Computed values

At the r2SCAN+rVV10 level, the reaction C2H3O2* → C2H2O + HO* at a full inhibitor layer of acetic acid (bound by AcOH → C2H3O2* + ½ H2; 7.2 per nm²) on bare Pt(111) (1.67 nm² cell) (remark: the saddle may be that of another motion) shows a Bader charge of the reacting Pt atom at the transition state of 0.19 e, a Bader charge of the reacting C atom at the transition state of 1.05 e and a Bader charge of the reacting O atom at the transition state of -0.87 e.